DFT (r2SCAN) predicts that tetragonal Hf1 Mg3 Sc4 [P4/mmm] has a resistivity at 300 K of 47 μΩ cm.
DFT-PBEsol predicts that orthorhombic Ag1 Mg1 Te2 [Amm2] has a resistivity at 300 K of 47 μΩ cm.
DFT (r2SCAN) gives hexagonal B4 Ta1 V1 [P6/mmm] (m/n superlattice, m = 2, n = 2) a resistivity at 300 K of 11 μΩ cm.
DFT-PBEsol predicts that tetragonal C4 Sc4 Zr1 [I4/m] has a resistivity at 300 K of 61 μΩ cm.
DFT-PBEsol predicts that tetragonal Ga1 Mo1 Zn2 [P4/mmm] has a resistivity at 300 K of 33 μΩ cm.
DFT-PBEsol gives tetragonal B2 Ir1 La1 Ru1 [I-4m2] (same cell size and shape as LaRuCoB<sub>2</sub>) a resistivity at 300 K of 22 μΩ cm.
DFT-PBEsol predicts that tetragonal Au1 Ga1 Sc1 Ti1 [P4mm] (same cell size and shape as ScTiIrGa) has a resistivity at 300 K of 37 μΩ cm.
DFT-PBEsol predicts that orthorhombic N3 Nb1 Ta1 Ti1 [Amm2] has a resistivity at 300 K of 28 μΩ cm.
DFT-PBEsol gives Hf3TaN4 [Pmm2] a resistivity at 300 K of 18 μΩ cm.
DFT (r2SCAN) gives hexagonal Al2 C1 Mo2 [P6<sub>3</sub>/mmc] a resistivity at 300 K of 27 μΩ cm.
DFT (r2SCAN) predicts that Sr2PtCuAs2 [P-6m2] (remark: doubtful) has a resistivity at 300 K of 41 μΩ cm.
DFT (r2SCAN) predicts that orthorhombic Co1 Pd3 Si8 [Cmmm] has a resistivity at 300 K of 20 μΩ cm.
DFT-PBEsol gives alpha-magnesium (under uniaxial strain of -3.6% in the [11-20] direction, other dimensions fixed) a resistivity at 300 K of 4 μΩ cm. As measured, unstrained Mg (hcp, P63/mmc) has a resistivity of 4.4 μΩ cm.
DFT (r2SCAN) gives trigonal Ni1 Se1 Te1 [P3m1] (same cell size and shape as PdTeSe) a resistivity at 300 K of 40 μΩ cm.
DFT (r2SCAN) gives TaCu [P4/mmm] a resistivity at 300 K of 15 μΩ cm.
DFT (r2SCAN) gives hexagonal Ge2 Si1 Ta3 Ti3 [P-62m] (remark: doubtful) a resistivity at 300 K of 123 μΩ cm.
DFT (r2SCAN) predicts that orthorhombic Al1 C1 Sc3 [Cmmm] (same cell size and shape as Sc<sub>3</sub>AlO) (remark: doubtful) has a resistivity at 300 K of 90 μΩ cm.
DFT-PBEsol predicts that tetragonal Au2 Sr1 Zn2 [I4/mmm] has a resistivity at 300 K of 14 μΩ cm.
DFT-PBEsol gives orthorhombic Ca1 Ga2 Ni1 [Cmcm] (same cell size and shape as CaZnGa<sub>2</sub>) a resistivity at 300 K of 28 μΩ cm.
DFT (r2SCAN) gives LaPdIn2Si [Imm2] a resistivity at 300 K of 34 μΩ cm.
DFT-PBEsol predicts that orthorhombic Mo1 Pt2 Ta1 [Pmmm] has a resistivity at 300 K of 24 μΩ cm.
DFT-PBEsol gives tetragonal Ba1 Cu1 La2 [P4mm] (same cell size and shape as BaLa<sub>2</sub>Ag) a resistivity at 300 K of 103 μΩ cm.
DFT-PBEsol predicts that cubic Ag1 Au1 Ba1 Ca1 [F-43m] has a resistivity at 300 K of 31 μΩ cm.
DFT-PBEsol predicts that trigonal Ag1 Cu3 Ga2 [P3m1] has a resistivity at 300 K of 8 μΩ cm.